Computed values

Q: What does r²SCAN give for PuIr4B4 [#86]?
A: The formation energy is -0.57 eV per atom.